Within r2SCAN, Zn₃FeTe₄ [No. 111] is found to have a shear modulus (Hill average) of 21.82 GPa, a Young's modulus (Hill average) of 57.00 GPa, an elastic constant C11 of 65.60 GPa, an elastic constant C12 of 41.86 GPa, an elastic constant C13 of 39.07 GPa and an elastic constant C33 of 69.97 GPa.